| crystal | case | method | remark | ionization potential [eV] |
|---|---|---|---|---|
| ScSbSeTe$_2$ | two-dimensional crystal | HSEsol | doubtful | 6.29 |
| InGaSe2 | sheet, +0.8% uniaxial strain along a shortest lattice vector | PBEsol | doubtful | 5.87 |
| Zr$_4$Se$_4$TeS$_3$ | two-dimensional crystal | PBEsol | doubtful | 5.53 |
| PbSe | two-dimensional crystal | PBE | - | 4.49 |
| WMo$_2$S$_4$TeSe | two-dimensional crystal, isotropic in-plane strain of +1.5% | PBE | doubtful | 5.12 |
| PbSnO$_2$ | two-dimensional crystal, in-plane uniaxial ε = +1%, ⊥ shortest lattice translation | MS2 | - | 4.81 |
| GeBi$_2$Se$_2$Te$_2$ | two-dimensional crystal, in-plane uniaxial ε = -2%, ⊥ shortest lattice translation | PBE | doubtful | 4.39 |
| YOBr | two-dimensional crystal, using the SbOBr cell parameters | LDA | - | 7.66 |